r²SCAN+rVV10 gives free-standing wz-ZnO(0001) (bulk space group P6_3mc, thickness of 6 cation layers) (2×2 slab, Cl⁻ on the positive side and H⁺ on the negative side, each at a coverage of 4 per 36 Å²) (remark: not checked against measurements; includes the effect of the field from its faces' net charge; the bare film is only metastable) an E_ads per charge pair put on the faces of the bare film by taking up HCl (negative if favourable) of -1.634 eV.
HSE06 ΔSCF on r²SCAN+rVV10 geometries gives a Zr atom (in Cl3Zr; bonded to 3 Cl, and to 2 F of the surface) of reacted ZrCl4 (split into Cl3FZr (with F from the slab, on F) and Cl (on Si)) on Si(111), with one F on each top Si atom (coverage 0.87 per nm²) (remark: not checked against measurements; an idealized termination; other products may be lower; less sure, as electrons probably drifted into a level that the hole pulls down; less sure for a transition metal in a compound) a Zr 3d5/2 binding energy shift relative to Zr bonded to 4 Cl in gas-phase ZrCl4 of -0.53 eV.
optB86b-vdW on r²SCAN geometries predicts that La(W) in WN (tungsten mononitride) [Pm-3m, #221] (remark: not checked against measurements) has a dissolution energy of La with elemental bulk La and W as reference states of 3.89 eV.
transition-state theory on r²SCAN+rVV10 gives the reaction Ge-Ge + CH3OH → Ge-OCH3 + H-Ge of one molecule with one Ge-Ge bond in GeSe (amorphous) (local geometry of one site picked for a low-lying saddle point: 2.55 Å bond from the attacked Ge (bound to 1 Se, 3 Ge) to the leaving Ge (bound to 3 Se, 1 Ge, angles to the bond 110°, 110° and 127°)) (remark: not checked against measurements; a learned potential made the glass; other bonds change too; the highest of 2 saddles; a higher saddle may lie on the way; no tunnelling or back reaction) a decadic logarithm of the kinetic prefactor in s⁻¹ with the zero-point vibrational term at 25 °C of 15.1, a common logarithm of the rate constant in s⁻¹ at T = 400 °C, given a molecule neighboring the bond of 9.0, a log₁₀ k_eff (effective rate per bond in s⁻¹, equilibrium with 1 bar gas, 400 °C) of -5.1, a decadic logarithm of the kinetic prefactor in s⁻¹ with the zero-point vibrational term at 400 °C of 13.8, a common logarithm of the rate constant in s⁻¹ at T = 900 °C, given a molecule neighboring the bond of 10.7 and a log₁₀ k_eff (effective rate per bond in s⁻¹, equilibrium with 1 bar gas, 900 °C) of -1.2.
rev-vdW-DF2 gives the band of the symmetric Ga-C stretch of CH2 bonded to C and Ga (2 modes per cell) at the reacting site after the step O-H* + GaEt3 → O-GaEt2* + C2H6 on OH-covered monoclinic HfO2(-111) (2.3 terminal OH nm⁻², 2.3 bridging OH nm⁻²) (A_cell = 1.3 nm²) (remark: not checked against measurements; the product may have lower forms; less sure, as it couples to atoms that were held) an integrated IR absorption intensity per cell, polarised along the surface normal of 16 km/mol.
transition-state theory on PBEsol with r²SCAN+rVV10's prefactor gives isolated Al(ads) at step B (triangular microfacet) of Au(111) (remark: the same calculation in r2SCAN+rVV10 missed its lab check on barriers; the adatom is metastable, as it's lower once it enters or rearranges the surface) a rate constant k(25 °C) per path for hops along the step's lower edge of 8.6e+08 s⁻¹, a rate constant k(100 °C) per path for hops along the step's lower edge of 4.6e+09 s⁻¹, a rate constant k(250 °C) per path for hops along the step's lower edge of 3.1e+10 s⁻¹ and a rate constant k(400 °C) per path for hops along the step's lower edge of 9e+10 s⁻¹.
r²SCAN ΔSCF gives an In atom (with a share of the trapped electrons; neighbours O at 2.11, 2.13, 2.26, 2.42 and 2.47 Å; nearest metal In at 2.79 Å; 2.28 Å from the defect) at an O vacancy holding one H (charge -1; as H on metal; the missing O was bonded to 3 In and 1 Zn; nearest metals In at 1.8 Å, In at 2.1 Å, Zn at 2.2 Å, In at 2.3 Å and Ga at 3.2 Å) in amorphous In-Ga-Zn oxide (In:Ga:Zn = 2:1:1) (remark: not checked against measurements; a learned potential made the glass; it may ionize in a larger cell; metals trap two of the electrons, and in HSE06 such forms are almost never as stable as charge +1; without the cell's charged background, about 0.2 eV higher per unit of positive charge) a ΔEB(In 3d) with respect to the pristine-film In average of -0.54 eV.
HISS gives a Si dangling bond (backed by two Si and one Ge) with added OH near the interface of SiO2 on Si0.5Ge0.5(001) strained to Si (at a depth of 0.8 Å in the Si0.5Ge0.5 from interface 2) (remark: one site in one model; shallow levels aren't counted; a lower structure may be missing; its depth differs with its charge) a stable charge state across the Si0.5Ge0.5 band gap of 0.00 e.